First-principles data

Calculations on CrMg₆S₈ (space group Fm3̄m, #225) with r2SCAN yield an elastic stiffness C11 of 136 GPa, an elastic stiffness C12 of 38.7 GPa and an elastic stiffness C44 of 15.9 GPa. With r2SCAN, we obtain for BaCu₂S₄Si (space group I222, #23) a mean Bader charge on barium atoms of 1.54 e, a mean Bader charge on copper atoms of 0.43 e, a mean Bader charge on silicon atoms of 2.67 e and a mean Bader charge on sulfur atoms of -1.27 e. With r2SCAN, we obtain for YMg7 (space group Fm-3m) a formation enthalpy of 0.03 eV/atom. Calculations on La2Pt9Al16 (space group Immm) with r2SCAN yield a N(E_F) of 0.24 per eV per atom.